First-principles data

near-interface O vacancy in Al₂O₃/GaN(0001), 3.1 Å into the amorphous Al2O3 from interface 1, the Ga face, (0001), of GaN against Al2O3, at a site bonded to 3 Al by TASK (remark: one site in one model; not converged with the cell's size; a lower structure may be missing; the same calculation in HSE06 missed its lab check) => effective correlation energy U_eff at charge state +1 -0.62 eV
peroxo species hosting self-trapped holes (charge state +2) in amorphous InGaZnO₄ from a 3 K/ps quench, on atoms within a few Å of an O site at the top of the valence band, originally bonded to Ga at 1.86 Å, Zn at 1.88 Å, In at 2.10 Å, Zn at 2.15 Å by DD-PBE0 (remark: a learned potential made the glass; not checked against measurements, and a related check on crystals missed; a single hole may be bound too weakly; one site in one model) => effective U parameter (correlation energy) -1.29 eV
substitutional nitrogen impurity (N_O) in an amorphous oxide of Ga and Zn in the atomic ratio 1:2, at an O site originally bonded to Ga at 1.85 Å, Zn at 1.97 Å, Zn at 2.02 Å, Zn at 2.12 Å by HSE06 (relaxed in HSE06) (remark: a learned potential made the glass; not checked against measurements, and a related check on crystals missed; one site in one model) => effective U parameter (correlation energy) 0.86 eV
interstitial O₂ in a-InGaZnO with In:Ga:Zn = 1:2:1, at a site beside a void where it rests at charge 0 as a triplet O2 molecule, with O bonded to no metal, and O bonded to Zn at 2.46 Å by HSE06 (relaxed in HSE06) (remark: a learned potential made the glass; not checked against measurements, and a related check on crystals missed; one site in one model) => effective U parameter (correlation energy) -0.04 eV